First-principles data

gas-phase dissociation ScH(vinyl)2 → ScH(vinyl) + C2H3; PBE0-D3(BJ)//ωB97X-D3(BJ) (remark: not checked against measurements); dissociation energy at 0 K 3.46 eV
reaction Fe(CO)4(NH3)(g) → Fe(CO)4(g) + NH3(g); r²SCAN-D4//ωB97X-D3(BJ) (remark: not checked against measurements; the double hybrid and the other functionals disagree; a ground state's spin is unsure); dissociation energy at 0 K 1.13 eV
the gas-phase dissociation NtBu → tBu + N, parent molecule: tert-butylnitrene; r²SCAN-D4//ωB97X-D3(BJ) (remark: not checked against measurements); dissociation energy at 0 K 2.95 eV
reaction Ni(C2H4)(CO)2(g) → Ni(CO)2(g) + C2H4(g); r²SCAN-D4//ωB97X-D3(BJ) (remark: not checked against measurements); dissociation energy at 0 K 1.65 eV
gas-phase dissociation TeMe(CF3) → TeMe + CF3; r²SCAN-D4//ωB97X-D3(BJ) (remark: not checked against measurements); dissociation energy at 0 K 2.09 eV
the gas-phase dissociation GeF2Br → GeFBr + F; CCSD(T)//ωB97X-D3(BJ) (remark: not checked against measurements); dissociation energy at 0 K 3.12 eV
gas-phase dissociation GeMeF → GeF + CH3; r²SCAN-D4//ωB97X-D3(BJ) (remark: not checked against measurements); dissociation energy at 0 K 2.61 eV
the gas-phase dissociation Ga(MeCp)Me2 → GaMe2 + MeCp; PBE0-D3(BJ)//ωB97X-D3(BJ) (remark: not checked against measurements); dissociation energy at 0 K 2.83 eV
cleavage of the ReO(NH2)–O bond in gas-phase ReO2(NH2); ωB97M-V//ωB97X-D3(BJ) (remark: not checked against measurements); dissociation energy at 0 K 7.05 eV
homolytic cleavage of the Fe–I bond in gaseous FeI; B2GP-PLYP-D3(BJ)//ωB97X-D3(BJ) (remark: not checked against measurements; includes a large, rough spin-orbit shift; a ground state's spin is unsure); dissociation energy at 0 K 2.11 eV
reaction W(CO)5(OH2)(g) → W(CO)5(g) + H2O(g); ωB97M-V//ωB97X-D3(BJ) (remark: not checked against measurements); dissociation energy at 0 K 0.90 eV
homolytic cleavage of the Sb–S bond in gaseous SbS; r²SCAN-D4//ωB97X-D3(BJ) (remark: not checked against measurements); dissociation energy at 0 K 3.72 eV
gas-phase dissociation Sn(allyl)Cl3 → Sn(allyl)Cl2 + Cl; ωB97M-V//ωB97X-D3(BJ) (remark: not checked against measurements); dissociation energy at 0 K 3.64 eV
cleavage of the WCl2Br–Br bond in gas-phase WCl2Br2; r²SCAN-D4//ωB97X-D3(BJ) (remark: not checked against measurements); dissociation energy at 0 K 3.45 eV
the gas-phase dissociation C6F12O → (CF3)2CFCO + C2F5, parent molecule: perfluoro(2-methyl-3-pentanone); B2GP-PLYP-D3(BJ)//ωB97X-D3(BJ) (remark: not checked against measurements); dissociation energy at 0 K 3.17 eV
reaction BCl2(AsH3)(g) → BCl2(g) + AsH3(g); r²SCAN-D4//ωB97X-D3(BJ) (remark: not checked against measurements); dissociation energy at 0 K 0.46 eV